{"compound": "Co6Zn3Al2Ga", "space_group": "#65", "method": "PBEsol", "cell volume per atom [A^3/atom]": 11}
{"compound": "Mn3PtNi2", "space_group": "Pmma", "method": "HSEsol", "net magnetization [μB per atom]": 2.3}
{"compound": "NiCu3", "space_group": "#25", "method": "r²SCAN", "calculated band gap [eV]": 0.0, "lab value": "Cu0.75Ni0.25 (alloy, Fm-3m): band gap = 0 eV (metallic, no gap)"}
{"compound": "In4Ga3P6Sb", "space_group": "R3m", "method": "r²SCAN", "cell volume per atom [A^3/atom]": 25}
{"compound": "Ga5Al3TeSe7", "space_group": "#156", "method": "LDA", "directionally averaged hole effective mass (harmonic mean) [m_e]": 0.257}
{"compound": "Pt3Al5", "space_group": "#65", "method": "r²SCAN", "mass per unit volume [g/cc]": 10.27, "⟨d_NN⟩ [Å]": 2.642, "lattice parameter along the a axis [Å]": 7.369, "lattice constant b [Å]": 8.069, "cell length c [Å]": 3.918, "average Al-site bond length (12 nearest neighbors) [Å]": 2.746}
{"compound": "Nb3Al2Mo4", "space_group": "P-3m1", "system": "-3% uniaxial strain along [1-100]", "method": "PBEsol", "N(E) within ~0.2 eV of E_F [states/eV per atom]": 0.649, "E(ε) − E(0) [meV atom⁻¹]": 8.791, "σ_uniaxial (tensile > 0) [GPa]": -5.960}
{"compound": "PtAl4Ge", "space_group": "#123", "method": "BEEF-vdW", "cell volume per atom [A^3/atom]": 18}
{"compound": "ordered Sn0.5Si0.5N", "space_group": "#187", "method": "LDA", "calculated band gap [eV]": 0.0}
{"compound": "AlMoCo10", "space_group": "R-3", "method": "SevenNet-l3i5 (machine-learned potential)", "elastic constant C44 [GPa]": 57.55, "Poisson's ratio (Voigt–Reuss–Hill average)": 0.351, "longitudinal wave speed c_L in a polycrystal [km s⁻¹]": 5.807, "v_t (polycrystal) [km s⁻¹]": 2.779, "θ_D from elastic constants [K]": 414.2}
{"compound": "La2FeIr4Ga3", "space_group": "#115", "method": "PET-OMat-S (machine-learned potential)", "remark": "not the ground state", "elastic constant C44 [GPa]": 33.17, "Poisson's ratio (Voigt–Reuss–Hill average)": 0.379, "longitudinal wave speed c_L in a polycrystal [km s⁻¹]": 3.918, "v_t (polycrystal) [km s⁻¹]": 1.731, "θ_D from elastic constants [K]": 218.2}
{"compound": "Pb2MgSbAs", "space_group": "#36", "method": "r²SCAN", "cell volume per atom [A^3/atom]": 30}
{"compound": "ZrMn4In", "space_group": "#216", "system": "↑↑↓↓ spin order", "method": "LDA", "remark": "doubtful", "N(E) within ~0.2 eV of E_F [states/eV per atom]": 1.546, "highest spin magnetic moment among all atomic sites [μ_B]": 0.000, "relative total energy (ferromagnetic start = 0) [meV per Mn atom]": -0.017}
{"compound": "Mg2PdH4", "space_group": "I4/mmm", "method": "r²SCAN", "mass per unit volume [g/cc]": 4.172, "⟨d_NN⟩ [Å]": 1.826, "lattice parameter along the a axis [Å]": 3.124, "cell length c [Å]": 12.98, "average Mg-site bond length (8 nearest neighbors) [Å]": 2.112}
{"compound": "Mg2MoO5", "space_group": "Cmcm", "system": "at 15 GPa", "method": "BEEF-vdW", "median photon energy of the optical transitions [eV]": 4.890}
{"compound": "ordered SnS0.4Se1.6", "space_group": "#12", "method": "r²SCAN+rVV10", "cell volume per atom [A^3/atom]": 26}
{"compound": "vanadium(II) sulfide (VS)", "space_group": "#186", "method": "vdW-DF-cx", "net magnetization [μB per atom]": 1.5}
{"compound": "C14H10N4O4", "space_group": "#2", "system": "1.5 GPa", "method": "HSE06+D3", "maximum distance from N to its first-shell neighbors [Å]": 1.332, "change in cell volume [%]": -9.415}
{"compound": "MoPt3S8", "space_group": "C2/m", "method": "SevenNet-0 (machine-learned potential)", "remark": "doubtful: it includes the strain energy of another functional's geometry", "enthalpy of formation [eV per atom]": -0.4}
{"compound": "C18H18Br2N2O2", "space_group": "P-1", "system": "at 1 GPa", "method": "rVV10", "directionally averaged hole effective mass (harmonic mean) [m_e]": 2.495}
{"compound": "Nb2Ru3IrCo2", "space_group": "#25", "method": "PBEsol", "cell volume per atom [A^3/atom]": 13}
{"compound": "KMg4PAs2", "space_group": "#123", "system": "2 GPa", "method": "GLLB-SC", "directionally averaged hole effective mass (harmonic mean) [m_e]": 0.657}
{"compound": "lithium cyanide (LiCN)", "space_group": "#62", "system": "applied [001]–[010] shear of +2.4%", "method": "PBEsol", "remark": "doubtful", "directionally averaged hole effective mass (harmonic mean) [m_e]": 6.217}
{"compound": "Mn3Ge", "space_group": "#139", "method": "r²SCAN", "calculated band gap [eV]": 0.0, "lab value": "Mn3Ge (phase not stated): band gap = 0 eV (a metal, no gap)"}
{"compound": "HfTi2VO8", "space_group": "C222", "system": "-0.8% biaxial strain in the (100) plane", "method": "r²SCAN", "calculated band gap [eV]": 0.4}
{"compound": "BaSr3Zr4O12", "space_group": "P-42m", "system": "+0.5% biaxial strain in the (001) plane", "method": "PBEsol", "cell volume per atom [A^3/atom]": 14}
{"compound": "NbCo2Cu", "space_group": "#139", "method": "PBEsol", "remark": "without LO-TO splitting", "highest optical phonon frequency at Γ [cm⁻¹]": 242}
{"compound": "Al3B4N4P3", "space_group": "#44", "method": "LDA", "calculated band gap [eV]": 0.0}
{"compound": "C14H24Pb2", "space_group": "#12", "method": "HSE06+BSE", "binding energy E_b of the lowest-energy direct exciton [eV]": 2.115, "energy of the lowest optically active exciton [eV]": 4.546, "real part of the complex refractive index at 589 nm with excitonic effects": 1.795}
{"compound": "ZnMn2SnO6", "space_group": "#146", "system": "ferromagnetically ordered", "method": "LC-ωPBE", "net magnetization [μB per atom]": 0.8}
{"compound": "Pd2AuIn", "space_group": "#123", "method": "r²SCAN+rVV10", "enthalpy of formation [eV per atom]": -0.5}
{"compound": "Cu2ZnGeSTe3", "space_group": "Amm2", "system": "at 6 GPa", "method": "PET-OMat-S (machine-learned potential)", "cell volume per atom [A^3/atom]": 23}